DFT results

With r2SCAN meta-GGA, we obtain for an O atom (neighbours Ga at 1.83 Å (which has 4 O), Ga at 1.90 Å (3 O), In at 2.27 Å (6 O); 4.88 Å from the defect) at an O vacancy holding one H (charge 0; as H on metal; the missing O was bonded to 2 Ga and 1 Zn; nearest metals Ga at 1.9 Å, Zn at 2.5 Å, Ga at 2.9 Å, Ga at 3.0 Å and In at 3.6 Å) in amorphous InGaZnO4 (a-InGaZnO4) (remark: not checked against measurements; a learned potential made the glass; this form is never the stable one in HSE06) a one-third of the trace of the ¹⁷O hyperfine tensor of -26.7 MHz, a ¹⁷O HFC tensor principal value of least magnitude of -14.7 MHz, a principal ¹⁷O HFCC (middle in magnitude) of -14.9 MHz and a principal ¹⁷O hyperfine coupling constant of largest magnitude of -50.6 MHz.